We ran N12-SX on a Se_P center in a sheet of CaPS₃ (on 1 of 6 sublattice sites) (remark: doubtful: the cell's symmetry or starting geometry may have kept it from a lower structure) and found that its theoretical largest spacing between adjacent energy levels near the Fermi level is 1.055 eV, its theoretical highest occupied to lowest unoccupied eigenvalue gap is 1.040 eV and its maximum spin magnetic moment on a single atom is 0.157 μ_B.